{"compound": "NaSrCd2GeBi", "space_group": "P-3m1", "method": "r2SCAN+rVV10", "E_f [eV per atom]": -0.5}
{"compound": "AgAlO2", "space_group": "P31m, No. 157", "method": "DFT (r2SCAN)", "E_f [eV per atom]": -2.0}
{"compound": "MnGaSi", "space_group": "I4mm, No. 107", "method": "DFT (r2SCAN)", "E_f [eV per atom]": -0.1}
{"compound": "FeNi2Au", "space_group": "Cmcm, No. 63", "method": "DFT (r2SCAN)", "E_f [eV per atom]": -0.1}
{"compound": "MgScSbO5", "space_group": "C2/c, No. 15", "method": "r2SCAN+rVV10", "E_f [eV per atom]": -2.6}
{"compound": "YFeScCrN4", "space_group": "Cmc21, No. 36", "method": "DFT (r2SCAN)", "E_f [eV per atom]": -1.2}
{"compound": "BaSnMoO6", "space_group": "P21/m", "method": "DFT (r2SCAN)", "E_f [eV per atom]": -2.3}
{"compound": "CrB-type ScSi", "space_group": "Cmcm", "method": "DFT (r2SCAN)", "E_f [eV per atom]": -0.9}
{"compound": "V3As7", "space_group": "P-3m1, No. 164", "method": "r2SCAN+rVV10", "E_f [eV per atom]": -0.2}
{"compound": "Fe8O9(OH)6", "space_group": "C2/m", "method": "r2SCAN+U+rVV10", "E_f [eV per atom]": -1.5}
{"compound": "PtO2(NO2)(NO3)", "space_group": "P21/m, No. 11", "method": "r2SCAN+rVV10", "E_f [eV per atom]": -0.3}
{"compound": "Nb7Ge3", "space_group": "I4/mcm, No. 140", "method": "DFT (r2SCAN)", "E_f [eV per atom]": -0.3}
{"compound": "BaIr5B3", "space_group": "Fmmm, No. 69", "method": "DFT (r2SCAN)", "E_f [eV per atom]": -0.4}
{"compound": "Cd4P2IBr", "space_group": "I-42m, No. 121", "method": "r2SCAN+rVV10", "E_f [eV per atom]": -0.4}
{"compound": "Ni3Mo2N4", "space_group": "P-31m, No. 162", "method": "DFT (r2SCAN)", "E_f [eV per atom]": -0.2}
{"compound": "ScMo2(BO3)3", "space_group": "P-3c1, No. 165", "method": "r2SCAN+U", "E_f [eV per atom]": -2.7}
{"compound": "KCu2Cl4F", "space_group": "P-1, No. 2", "method": "r2SCAN+rVV10", "E_f [eV per atom]": -1.4}
{"compound": "LaIBr2", "space_group": "P21/m, No. 11", "method": "r2SCAN+rVV10", "E_f [eV per atom]": -2.1}
{"compound": "BaSiBi", "space_group": "P1, No. 1", "method": "DFT (r2SCAN)", "E_f [eV per atom]": -0.6}
{"compound": "OsO2", "space_group": "P42/mnm, No. 136", "method": "DFT (r2SCAN)", "E_f [eV per atom]": -1.0, "experiment": "formation enthalpy -1.02 eV/atom (298 K)"}
{"compound": "MgTiO2", "space_group": "P63/mmc, No. 194", "method": "hybrid DFT (HSE06)", "E_f [eV per atom]": -2.7}
{"compound": "MgFeVO4", "space_group": "Imma, No. 74", "method": "r2SCAN+U", "E_f [eV per atom]": -2.3}
{"compound": "MnTcO3", "space_group": "R3c, No. 161", "method": "DFT (r2SCAN)", "E_f [eV per atom]": -1.8}
{"compound": "Ni2In2O5", "space_group": "P-3m1", "method": "r2SCAN+U", "E_f [eV per atom]": -1.4}